## Cs4SnGeICl11 (Cm, monoclinic)
DFT (r2SCAN) results
ρ: 3.480 g/cm³
nearest-neighbor distance averaged over all atoms: 2.694 Å
lattice parameter along the a axis: 12.86 Å
b lattice parameter: 7.585 Å
c lattice constant: 12.77 Å
∠(a, c) of the conventional cell: 108.1 degrees

## Al2In2GaAs2Sb3 (Pm, monoclinic)
DFT (r2SCAN) results
ρ: 5.010 g/cm³
nearest-neighbor distance averaged over all atoms: 2.601 Å
lattice parameter along the a axis: 7.501 Å
b lattice parameter: 4.342 Å
c lattice constant: 17.85 Å
∠(a, c) of the conventional cell: 98.04 degrees

## RuRh3 (Pm-3m)
DFT (PBEsol) results
ρ: 12.65 g/cm³
nearest-neighbor distance averaged over all atoms: 2.669 Å
lattice parameter along the a axis: 3.775 Å
mean separation ⟨d⟩ between ruthenium and its 12 closest neighbors: 2.669 Å
mean separation ⟨d⟩ between rhodium and its 12 closest neighbors: 2.669 Å

## AlInSb2 (P-4m2, tetragonal)
DFT (PBE) results
ρ: 4.835 g/cm³
nearest-neighbor distance averaged over all atoms: 2.749 Å
mean separation ⟨d⟩ between indium and its 4 closest neighbors: 2.848 Å
mean separation ⟨d⟩ between aluminum and its 4 closest neighbors: 2.716 Å

## Y4Hf3ZrO14 (R-3m, rhombohedral)
DFT (PBE) results
ρ: 6.894 g/cm³
nearest-neighbor distance averaged over all atoms: 2.129 Å
lattice parameter along the a axis: 7.438 Å
c lattice constant: 18.20 Å
mean separation ⟨d⟩ between hafnium and its 6 closest neighbors: 2.073 Å
mean separation ⟨d⟩ between zirconium and its 6 closest neighbors: 2.092 Å

## Ta2SiC (P4/mmm, tetragonal)
DFT (PBE) results
ρ: 11.77 g/cm³
nearest-neighbor distance averaged over all atoms: 2.416 Å
mean separation ⟨d⟩ between carbon and its 6 closest neighbors: 2.420 Å
mean separation ⟨d⟩ between silicon and its 6 closest neighbors: 2.420 Å

## W2Co5Mo (Cmmm, orthorhombic)
DFT (PBEsol) results
ρ: 13.10 g/cm³
nearest-neighbor distance averaged over all atoms: 2.533 Å
lattice parameter along the a axis: 5.191 Å
b lattice parameter: 7.172 Å
c lattice constant: 5.165 Å
mean separation ⟨d⟩ between molybdenum and its 8 closest neighbors: 2.543 Å

## AlGaN2 (Cm, monoclinic)
DFT (PBEsol) results
ρ: 4.742 g/cm³
nearest-neighbor distance averaged over all atoms: 1.905 Å
lattice parameter along the a axis: 11.55 Å
b lattice parameter: 3.148 Å
c lattice constant: 5.445 Å
∠(a, c) of the conventional cell: 118.1 degrees

## La4AlFe3O12 (Im-3m, cubic)
DFT (PBE) results
ρ: 6.812 g/cm³
nearest-neighbor distance averaged over all atoms: 2.075 Å
lattice parameter along the a axis: 7.715 Å
mean separation ⟨d⟩ between aluminum and its 6 closest neighbors: 1.889 Å
mean separation ⟨d⟩ between iron and its 6 closest neighbors: 1.942 Å

## Mg5ZnCdSe7 (Imm2, orthorhombic)
DFT (r2SCAN) results
ρ: 4.907 g/cm³
nearest-neighbor distance averaged over all atoms: 2.712 Å
lattice parameter along the a axis: 3.870 Å
b lattice parameter: 5.490 Å
c lattice constant: 27.14 Å
mean separation ⟨d⟩ between zinc and its 6 closest neighbors: 2.694 Å

## ScGaAl2O6 (P1, triclinic)
DFT (PBEsol) results
ρ: 4.121 g/cm³
nearest-neighbor distance averaged over all atoms: 1.819 Å
mean separation ⟨d⟩ between scandium and its 6 closest neighbors: 2.094 Å

## Sn3GeS7Se (P3m1)
PBE+D3(BJ) results
ρ: 4.610 g/cm³
nearest-neighbor distance averaged over all atoms: 2.557 Å
lattice parameter along the a axis: 3.626 Å
c lattice constant: 23.16 Å
mean separation ⟨d⟩ between tin and its 6 closest neighbors: 2.587 Å
mean separation ⟨d⟩ between germanium and its 6 closest neighbors: 2.484 Å